With r2SCAN, we obtain for a neutral titanium-on-tin antisite defect (Ti_Sn) (site 2 of 3) in TiSn3NbS10 (P3m1) (45-atom cell, from the pure elements) (remark: doubtful: it includes the strain energy of another functional's geometry) a ΔE_f of -2.60 eV. Calculations on a neutral phosphorus-on-arsenic antisite defect (P_As) in Ga3PAsSb (P-4m2) (24-atom cell, from the pure elements) with r2SCAN yield a ΔE_f of -0.04 eV. With HSE06, we obtain for a neutral rhodium-on-calcium antisite defect (Rh_Ca) in Ca4RhPd3 (P4/mmm) (32-atom cell, from the pure elements) (remark: doubtful: it includes the strain energy of another functional's geometry) a ΔE_f of 1.91 eV. With HSE06, we obtain for a neutral Pt-on-Si antisite (next to 2 Mo, 4 Pt and 2 Si) in MoPt2Si3 (Pmc21) (24-atom cell, from the pure elements) (remark: doubtful: it includes the strain energy of another functional's geometry) a ΔE_f of 2.31 eV. With MS-PBEl, we obtain for a neutral platinum-site vacancy (V_Pt) (site 5 of 5) in Mg3WPt12 (P4/mmm) (32-atom cell, from the pure elements) (remark: doubtful: it includes the strain energy of another functional's geometry) a ΔE_f of 1.99 eV. Calculations on a neutral selenium-on-tellurium antisite defect (Se_Te) (site 1 of 3) in ordered CdS0.125Se0.25Te0.625 (Pmm2) (32-atom cell, from the pure elements) with HSE06 (remark: doubtful: it includes the strain energy of another functional's geometry) yield a ΔE_f of -0.36 eV. With HSE06, we obtain for a neutral tantalum-site vacancy (V_Ta) in LaTa2N4 (Cmcm) (42-atom cell, from the pure elements) (remark: doubtful: it includes the strain energy of another functional's geometry) a ΔE_f of 4.65 eV. Calculations on a neutral aluminum-site vacancy (V_Al) (site 2 of 3) in ordered In0.4Al0.6P0.2Sb0.8 (Imm2) (50-atom cell, from the pure elements) with PBEsol yield a ΔE_f of 2.75 eV. Calculations on a neutral tin-on-copper antisite defect (Sn_Cu) in a sheet of Cu2SnBr6 (36-atom cell, from the pure elements) with PBEsol yield a ΔE_f of -0.71 eV. With r2SCAN+rVV10, we obtain for a neutral tellurium-on-cadmium antisite defect (Te_Cd) (next to 1 S and 3 Te) in ordered Cd0.5Zn0.5S0.25Te0.75 (Pm) (32-atom cell, from the pure elements) a ΔE_f of 3.01 eV. Calculations on a neutral mercury-on-zinc antisite defect (Hg_Zn) (site 1 of 7) in ordered Hg0.125Zn0.875S (Cm) (32-atom cell, from the pure elements) with r2SCAN yield a ΔE_f of 1.67 eV. Calculations on a neutral hydrogen interstitial (H_i) in MgIrP (Pnma) (24-atom cell, from the pure elements) with r2SCAN yield a ΔE_f of 0.82 eV.